Calculated properties

LAK with a full core hole on r2SCAN geometries run on amorphous oxide with a metal composition of In:Ga:Zn = 1:1:4, O atom (neighbours Ga at 1.79 Å (which has 4 O), Zn at 1.93 Å (4 O), Zn at 1.94 Å (4 O); 3.59 Å from the defect) at an O vacancy (charge +2; the missing O was bonded to 1 In, 1 Ga and 2 Zn; nearest metals Ga at 2.0 Å, Zn at 2.1 Å, Zn at 2.6 Å, In at 2.7 Å and Zn at 3.2 Å), 1 eV broadening, energy scale calibrated to ZnO's measured peak (remark: not checked against measurements; a learned potential made the glass; includes a lasting rearrangement of the glass) finished: peak cross-section of the O K-edge absorption (1st of 2 peaks) = 0.63 Mb, peak cross-section of the O K-edge absorption (2nd of 2 peaks) = 1.07 Mb
LAK with a full core hole on r2SCAN geometries run on glassy InGaZnO4, O atom (neighbours Zn at 1.93 Å (which has 4 O), Zn at 2.04 Å (5 O), In at 2.12 Å (5 O)), defect-free, quenched sample 3, 1 eV broadening, energy scale calibrated to ZnO's measured peak (remark: not checked against measurements; a learned potential made the glass) finished: peak cross-section of the O K-edge absorption (1st of 4 peaks) = 0.87 Mb, peak cross-section of the O K-edge absorption (2nd of 4 peaks) = 0.70 Mb, peak cross-section of the O K-edge absorption (3rd of 4 peaks) = 0.67 Mb, peak cross-section of the O K-edge absorption (4th of 4 peaks) = 0.36 Mb
LAK with a full core hole on r2SCAN geometries run on non-crystalline In-Zn oxide of metal composition In:Zn = 1:1, O atom (neighbours In at 2.11 Å (which has 5 O), In at 2.13 Å (6 O), In at 2.22 Å (5 O)), defect-free, quenched sample 4, 1 eV broadening, energy scale calibrated to ZnO's measured peak (remark: not checked against measurements; a learned potential made the glass) finished: peak cross-section of the O K-edge absorption (1st of 4 peaks) = 1.05 Mb, peak cross-section of the O K-edge absorption (2nd of 4 peaks) = 0.73 Mb, peak cross-section of the O K-edge absorption (3rd of 4 peaks) = 0.56 Mb, peak cross-section of the O K-edge absorption (4th of 4 peaks) = 0.36 Mb
r2SCAN with a full core hole run on amorphous In-Ga-Zn oxide (In:Ga:Zn = 1:3:2), O atom (neighbours Zn at 1.85 Å (which has 4 O), Ga at 1.85 Å (4 O), Ga at 1.88 Å (4 O)), defect-free, quenched sample 4, 1 eV broadening, energy scale calibrated to ZnO's measured peak (remark: not checked against measurements; a learned potential made the glass) finished: peak cross-section of the O K-edge absorption (1st of 2 peaks) = 1.21 Mb, peak cross-section of the O K-edge absorption (2nd of 2 peaks) = 0.43 Mb
r2SCAN with a full core hole run on amorphous In-Ga oxide (In:Ga = 1:1), O atom (neighbours Ga at 1.88 Å (which has 3 O), In at 2.12 Å (6 O), In at 2.17 Å (6 O); 3.1 Å from the defect) at an O vacancy (charge 0; the missing O was bonded to 1 In and 2 Ga; nearest metals Ga at 1.5 Å, Ga at 1.6 Å, In at 2.3 Å, In at 3.5 Å and Ga at 3.6 Å), 1 eV broadening, energy scale calibrated to ZnO's measured peak (remark: not checked against measurements; a learned potential made the glass; includes a lasting rearrangement of the glass) finished: peak cross-section of the O K-edge absorption (1st of 3 peaks) = 1.00 Mb, peak cross-section of the O K-edge absorption (2nd of 3 peaks) = 0.77 Mb, peak cross-section of the O K-edge absorption (3rd of 3 peaks) = 0.65 Mb
LAK with a full core hole on r2SCAN geometries run on amorphous In-Ga-Zn oxide (In:Ga:Zn = 5:1:3), O atom (neighbours Zn at 2.08 Å (which has 4 O), In at 2.14 Å (5 O), In at 2.15 Å (5 O), In at 2.28 Å (6 O); 2.69 Å from the defect) at an O vacancy (charge 0; the missing O was bonded to 2 In and 2 Zn; nearest metals In at 1.4 Å, Zn at 1.8 Å, Zn at 2.6 Å, In at 2.6 Å and Zn at 3.1 Å), 1 eV broadening, energy scale calibrated to ZnO's measured peak (remark: not checked against measurements; a learned potential made the glass) finished: peak cross-section of the O K-edge absorption (1st of 3 peaks) = 0.78 Mb, peak cross-section of the O K-edge absorption (2nd of 3 peaks) = 0.89 Mb, peak cross-section of the O K-edge absorption (3rd of 3 peaks) = 0.59 Mb
r2SCAN with a full core hole run on non-crystalline In-Zn oxide of metal composition In:Zn = 1:3, O atom (neighbours Zn at 2.08 Å (which has 5 O), Zn at 2.09 Å (5 O), In at 2.10 Å (5 O), In at 2.12 Å (5 O)), defect-free, quenched sample 2, 1 eV broadening, energy scale calibrated to ZnO's measured peak (remark: not checked against measurements; a learned potential made the glass) finished: peak cross-section of the O K-edge absorption (1st of 2 peaks) = 0.71 Mb, peak cross-section of the O K-edge absorption (2nd of 2 peaks) = 0.93 Mb
LAK with a full core hole on r2SCAN geometries run on amorphous oxide with a metal composition of In:Ga:Zn = 2:2:1, O atom (neighbours In at 2.11 Å (which has 6 O), In at 2.16 Å (6 O), In at 2.27 Å (6 O), In at 2.39 Å (6 O)), defect-free, quenched sample 3, 1 eV broadening, energy scale calibrated to ZnO's measured peak (remark: not checked against measurements; a learned potential made the glass) finished: peak cross-section of the O K-edge absorption (1st of 3 peaks) = 1.09 Mb, peak cross-section of the O K-edge absorption (2nd of 3 peaks) = 0.81 Mb, peak cross-section of the O K-edge absorption (3rd of 3 peaks) = 0.36 Mb
LAK with a full core hole on r2SCAN geometries run on amorphous In-Ga-Zn oxide (In:Ga:Zn = 3:1:2), O atom (neighbours Zn at 1.98 Å (which has 4 O), In at 2.16 Å (5 O), In at 2.17 Å (6 O), In at 2.59 Å (5 O)), defect-free, quenched sample 2, 1 eV broadening, energy scale calibrated to ZnO's measured peak (remark: not checked against measurements; a learned potential made the glass) finished: peak cross-section of the O K-edge absorption (1st of 2 peaks) = 0.88 Mb, peak cross-section of the O K-edge absorption (2nd of 2 peaks) = 0.42 Mb
r2SCAN with a full core hole run on amorphous oxide with a metal composition of In:Ga:Zn = 1:2:1, O atom (neighbours Ga at 1.80 Å (which has 4 O), Ga at 1.87 Å (4 O), Ga at 1.91 Å (5 O)), defect-free, quenched sample 1, 1 eV broadening, energy scale calibrated to ZnO's measured peak (remark: not checked against measurements; a learned potential made the glass) finished: peak cross-section of the O K-edge absorption (1st of 2 peaks) = 1.44 Mb, peak cross-section of the O K-edge absorption (2nd of 2 peaks) = 0.63 Mb
r2SCAN with a full core hole run on amorphous In-Ga-Zn oxide (In:Ga:Zn = 5:1:6), O atom (neighbours Zn at 1.93 Å (which has 5 O), In at 2.16 Å (6 O), In at 2.22 Å (6 O), In at 2.41 Å (6 O)), defect-free, quenched sample 4, 1 eV broadening, energy scale calibrated to ZnO's measured peak (remark: not checked against measurements; a learned potential made the glass) finished: peak cross-section of the O K-edge absorption (1st of 2 peaks) = 1.12 Mb, peak cross-section of the O K-edge absorption (2nd of 2 peaks) = 0.90 Mb
LAK with a full core hole on r2SCAN geometries run on glassy In2O3, O atom (neighbours In at 2.06 Å (which has 4 O), In at 2.21 Å (4 O), In at 2.24 Å (5 O); 2.84 Å from the defect) at an O vacancy (charge 0; the missing O was bonded to 3 In; nearest metals In at 1.7 Å, In at 2.0 Å, In at 2.6 Å, In at 3.8 Å and In at 3.8 Å), 1 eV broadening, energy scale calibrated to ZnO's measured peak (remark: not checked against measurements; a learned potential made the glass; it may ionize in a larger cell) finished: peak cross-section of the O K-edge absorption (1st of 6 peaks) = 0.62 Mb, peak cross-section of the O K-edge absorption (2nd of 6 peaks) = 0.78 Mb, peak cross-section of the O K-edge absorption (3rd of 6 peaks) = 0.69 Mb, peak cross-section of the O K-edge absorption (4th of 6 peaks) = 0.48 Mb, peak cross-section of the O K-edge absorption (5th of 6 peaks) = 0.43 Mb, peak cross-section of the O K-edge absorption (6th of 6 peaks) = 0.37 Mb